Calculated properties

compound, space group, system, method, remark, result, experiment
PtNp, Cmcm, -, r2SCAN, -, formation energy -1.1 eV per atom, -
FeNiSr2O6, Fm-3m, -, r2SCAN+U, -, formation energy -2.0 eV per atom, -
H3OCl, R3m, -, r2SCAN+rVV10, -, net magnetic moment 0.0 μB per atom, -
"NbC on nitride planes Al·Al·Al·Al·Al·Al·Al·Al·Al·Al·Al on GaN at −2% strain, In in channel plane 3", -, -, our DFT code (LDA), planes in order from the GaN, least buckling of a nitride plane 0.58 Å; depth of the electron gas 5.61 Å, -
"ZrO2: monoclinic ZrO2 with 3 C and 1 H added, and 2 O removed, in charge state +1, structure 484a7a", -, -, our DFT code (PBEsol), -, energy from the start -0.35 eV, -
TiRe (B2) evaluated at 0.3 on the Re-richness scale, -, -, PBE surface energies in the Wulff construction, -, share of {100} facets 90.5 %, -
UAcO4, C2/m, -, "PET-OMat, on slabs that it relaxed and DFT didn't", -, "mean surface energy of the equilibrium shape, from slabs that a learned potential alone relaxed 0.48 J/m²; share of the equilibrium shape on its main form of face, from slabs that a learned potential alone relaxed 70 %; flatness of the equilibrium shape, from slabs that a learned potential alone relaxed 1.07; elongation of the equilibrium shape, from slabs that a learned potential alone relaxed 1.82; sphericity of the equilibrium shape, from slabs that a learned potential alone relaxed 0.77", -
AlTe2, C2/m, -, r2SCAN+rVV10, -, formation energy -0.3 eV per atom, -
RhThGe, Pnma, -, r2SCAN, -, formation energy -0.9 eV per atom, -
"WS2, doped with 10^19.6 cm⁻³ Nb, grown at 600 °C with anion share 0", -, -, our DFT code (r2SCAN), an upper limit, log10 of the compensating charge per cm³ 12, -
gold monoselenide, C2/m, -, r2SCAN+D4, -, formation energy -0.1 eV per atom, "AuSe (α, C2/m): formation enthalpy -1.9 kcal/mol (298 K)"
"Os(0001) at +2% strain, 25 °C, 100 Pa", -, -, RPBE, -, lowest exchange energy with the second layer 0.00 eV; barrier of OH + H 0.86 eV, -
ErLi3Cl6, P321, -, HSE06, 4f levels left out, computed least direct gap 6.65 eV, -
Zn2CuPd, Pmmn, (001) slab, RPBE, -, adsorption energy of O by RPBE 0.69 eV; adsorption energy of CO by RPBE -0.38 eV; adsorption energy of O less that of CO by RPBE 1.07 eV, -
S-bridged dimer structure HS-Si-S-Si-OH, -, -, "Quantum ESPRESSO (PBE, equivalent core)", -, O 1s shift -0.24 eV; Si 2p shift of the left atom 0.90 eV; Si 2p shift of the right atom 1.22 eV, -
"TaC/HfO2/SiO2 (t_HfO2 = 2.5 nm, t_SiO2 = 0.5 nm, O plane with 3 N, contact plane with 2 Hf)", -, -, Tsu-Esaki tunnelling with the PBEsol/HSE06 barrier and PBEsol band mass, -, log10 of the gate leakage -4.12 A/cm², -